ordered Hf$_{0.75}$Zr$_{0.25}$O$_2$ (P-42m) / PBE / volume 11.4 Å³/atom